Simulation summary

compound & space group & method & result \\
\hline
Zr$_2$Te$_3$I & P2$_1$/m & r2SCAN+rVV10 & magnetic moment 0.00 μB/atom \\
CsPbF3 & R3c & PBEsol, quasi-harmonic to first order & average linear thermal expansion coefficient at room temperature (PBEsol) 31.1 ×10⁻⁶ K⁻¹; GGA-PBEsol mean Grüneisen coefficient at room temperature 1.68; PBEsol thermal pressure coefficient at room temperature 3.03 MPa/K \\